GGA-PBEsol gives Ag2Zn2AlGaS6 [P1] a Debye temperature derived from elastic moduli of 300.0 K.